Computed values

Crystal & Symmetry & Method & Net magnetic moment [μB/atom] \\
\hline
zinc-blende AlAs & F-43m & r2SCAN & 0.00 \\